Simulation summary

am-InGaZnO₄, O atom (bonded to 1 Ga and 2 Zn; to 1 Ga and 3 Zn without the defect; 3.63 Å from the defect) at interstitial H (charge -1; as a hydroxyl; nearest metals In at 2.5 Å, Ga at 2.6 Å, Ga at 2.7 Å, In at 2.8 Å and Ga at 2.9 Å); HSE06 on r2SCAN geometries (remark: such values missed their lab check; a learned potential made the glass; metals trap two of the electrons, and in HSE06 such forms are almost never as stable as charge +1); NQCC C_Q for ¹⁷O: 4.98 MHz